Simulation summary

Task: estimate the PET-OMat-S (machine-learned potential) result for lead incorporated on the antimony sublattice (PbSb) in SbYZr (I4/mmm) (1 in 10).
Answer: substitution energy 1.32 eV

Task: estimate the r2SCAN meta-GGA result for Sr substituting for Na in Cs2NaYbCl6 (Fm-3m) (1 in 4).
Answer: substitution energy 1.16 eV